tetragonal (P42/nmc) HfO2 with Cr on 6.25% of the cation sites and compensating vacancies on 1.56% of the O sites (stress-free, one quasi-random Hf30Cr2O63 cell) was studied in r2SCAN+rVV10 (remark: the tetragonal cell is distorted, and is tetragonal only on average), where its average transverse effective charge Z*_T of Cr equals 3.27 e, its average transverse effective charge Z*_T of Hf equals 5.19 e and its average transverse effective charge Z*_T of O equals -2.57 e.